Simulation summary

## C2H3AuClN in P21/m
r2SCAN+D3(BJ) results
lowest zone-center optical phonon frequency (negative if imaginary): 25.42 cm-1

## CsAlBiH in P3m1
DFT (PBEsol) results
lowest zone-center optical phonon frequency (negative if imaginary): 57.93 cm-1

## La2Rh3Ge in R-3m, -3% biaxial strain in the (0001) plane
DFT (r2SCAN) results
lowest zone-center optical phonon frequency (negative if imaginary): 66.21 cm-1

## RaAu2Br6 in Immm
PET-MAD-S 1.6 (machine-learned potential) results
lowest zone-center optical phonon frequency (negative if imaginary): 23.39 cm-1

## Sc2Ag3 in I4/mmm, at 5 GPa
DFT (PBEsol) results
lowest zone-center optical phonon frequency (negative if imaginary): 100.7 cm-1

## BaZnOTe in Cmcm
DFT (PBEsol) results
lowest zone-center optical phonon frequency (negative if imaginary): -42.02 cm-1
mean high-frequency relative permittivity: 6.975
zero-frequency electronic refractive index (directional average): 2.641

## Hg3As2I2 in C2/m, under 1 GPa
DFT-LDA results
lowest zone-center optical phonon frequency (negative if imaginary): 29.35 cm-1

## Pb2Bi2STe4 in R3m
r2SCAN+rVV10 results
lowest zone-center optical phonon frequency (negative if imaginary): 19.59 cm-1

## CsSnCl2Br in Cm
SOGGA results
lowest zone-center optical phonon frequency (negative if imaginary): 36.16 cm-1

## RbAuS2 in P4/mbm
DFT (PBEsol) results
lowest zone-center optical phonon frequency (negative if imaginary): 29.05 cm-1
mean high-frequency relative permittivity: 6.302
mean phonon thermal conductivity κph at a temperature of 300 K: 3.321 W m⁻¹ K⁻¹
phonon thermal conductivity perpendicular to the c-axis at 300 K: 0.831 W m⁻¹ K⁻¹
κph ∥ c at 300 K: 8.301 W m⁻¹ K⁻¹
average κL at 300 K (isotopically pure): 3.359 W m⁻¹ K⁻¹

## GdSnC in P4/nmm, on the lattice of GdSnO
MACE-MPA-0 (machine-learned potential) results
lowest zone-center optical phonon frequency (negative if imaginary): -76.82 cm-1

## CaCu4In in F-43m, under uniaxial strain of +0.75% in the [001] direction
hybrid DFT (HSE06) results
lowest zone-center optical phonon frequency (negative if imaginary): 98.24 cm-1